First-principles data

Crystal, Symmetry, Method, Result
Ba3Mo2O8, C2, r2SCAN+U, net spin moment 0.00 μB per atom
CsBi2CuS4, Cmc21, r2SCAN+rVV10, B/G 1.56; longitudinal wave velocity 3.09 km/s; shear wave velocity 1.82 km/s; average elastic wave velocity vm 2.01 km/s; Debye characteristic temperature 203 K; minimum lattice contribution to the thermal conductivity 0.43 W m-1 K-1
NH4V3O7, P-1, r2SCAN+U+rVV10, compression modulus 79 GPa
ScSbSe3, P21/m, r2SCAN+rVV10 shifted to the HSE06 gap, RI (long-wavelength limit) 3.16; high-frequency dielectric constant 9.96; refractive index at a wavelength of 589 nm 3.72; birefringence in the long-wavelength limit 0.345; 589 nm birefringence 0.593; direct absorption onset at α = 1 μm⁻¹ 1.73 eV
Zn2Ga, I4/mmm, r²SCAN, ε2 at 0.5 eV excluding the intraband (Drude) term 24; ε2 at 0.75 eV excluding the intraband (Drude) term 33; ε2 at 1 eV excluding the intraband (Drude) term 15; ε2 at 1.25 eV excluding the intraband (Drude) term 12; ε2 at 1.5 eV excluding the intraband (Drude) term 11; ε2 at 2 eV excluding the intraband (Drude) term 34
GdThB8, Cmmm, r²SCAN, formation enthalpy -0.65 eV atom⁻¹
C2H8Co2O8P2, P21/c, r2SCAN+rVV10, me* 45.00 m₀
Zn7Ga, I4/mmm, r²SCAN, 400–700 nm absorption cross section per volume of a sphere in water in the small-particle limit 6.4 μm²/μm³; 700–1350 nm absorption cross section per volume of a sphere in water in the small-particle limit 0.31 μm²/μm³
Na2ScSbSe4, P2/m, r2SCAN+rVV10 shifted to the HSE06 gap, n(589 nm) nearly ⊥ ab 3.01; refractive index along the b axis at 589 nm 3.84; index of refraction at 3° to the a-axis for a wavelength of 589 nm 4.25
BaMgIn2Sn, Imm2, r²SCAN, calculated band-gap energy (incl. SOC) 0.00 eV
MgTi5Co6, Immm, r²SCAN, product of resistivity and electron mean free path along the least favourable axis 30.2 ×10⁻¹⁶ Ω m²; spin polarization of the current 93 %
C2H10BGa, P212121, r2SCAN+rVV10 shifted to the HSE06 gap, RI (long-wavelength limit) 1.64; high-frequency dielectric constant 2.71; refractive index at a wavelength of 589 nm 1.67; birefringence in the long-wavelength limit 0.028; 589 nm birefringence 0.029; Abbe value 44